Computed values

Q: What does DFT-r2SCAN give for Pb₅STe₄ [I4/mmm, No. 139]?
A: The directionally averaged hole effective mass (harmonic mean) is 0.132 m_0.

Task: estimate the MACE-MPA-0 (machine-learned potential) result for Pb₂HfNbO₆ [P4/mmm, No. 123] (-1% [001] uniaxial strain).
Answer: elastic strain energy 1.049 meV/atom and σ (uniaxial, tension positive) -2.409 GPa

Task: estimate the DFT-PBEsol result for NbNiAl2 [I-4m2].
Answer: atomic volume 14.4 Å3/atom

Task: estimate the PBE+D3 result for CdHgBr₄ [P4̄m2, No. 115] (biaxially strained by +1% in the (001) plane).
Answer: elastic strain energy 0.357 meV/atom and avg. in-plane stress (+ = tension) 0.170 GPa